Simulation summary

According to PBEsol, Mg2ZnCdTe4 (#6) has a V/N of 32.1 Å³/atom.